Calculations on orthorhombic Co<sub>2</sub>NiPd in Pmm2 with TPSS yield a magnetization M of 1.1 μB per atom.